DFT results

Compound; System; Method; Remark; Result
gas-phase reaction Si(iPr)4 → SiH(iPr)3 + propene; -; transition-state theory on ωB97M-V//PBE0-D3(BJ); not checked against measurements; "base-10 logarithm of the high-pressure limiting rate constant (in s⁻¹) at 200 °C -26.7; base-10 logarithm of the high-pressure limiting rate constant (in s⁻¹) at 300 °C -19.6; base-10 logarithm of the high-pressure limiting rate constant (in s⁻¹) at 400 °C -14.6"
bare, unpassivated (110) RuAl; "O atom (bonded to C and Si, and to Al of the surface; one of 2 alike) of intact adsorbed Si(OEt)4, adsorbed at a surface density of 1.00 × 10¹⁴ per cm²"; r2SCAN+rVV10; at best metastable, as a reacted form is lower; "bond length d(O-C) 1.43 Å; bond length d(O-Si) 1.90 Å; O–Al bond length to the surface 1.89 Å; height z (z = 0 at the top heavy atom of the adsorbate-free surface) 2.0 Å"